Na2SrGeO4 in I-42m, #121 by r2SCAN meta-GGA -> ρ_calc 4.09 g/cm^3, cohesive energy per atom 4.61 eV per atom
ordered Rb0.5K0.5Sn2 in Cm, #8 by r2SCAN meta-GGA -> spectral bandwidth of optical hyperbolicity 0.00 eV, chroma C* 3, CIELAB lightness 72, CIE a* 1, colour coordinate b* -3, solar absorptivity of a planar surface 56 %
Rb2WS4 in Pnma, #62 by HSE06 hybrid DFT -> calculated smallest valence-to-conduction band separation at the same k-point 2.82 eV, calculated E_gap with SO coupling 2.82 eV
TaCr3H8 in Pm-3m, no spin by r2SCAN meta-GGA -> ρ_calc 7.87 g/cm^3, cohesive energy per atom 3.03 eV per atom, density of states at the Fermi level 0.349 per eV per atom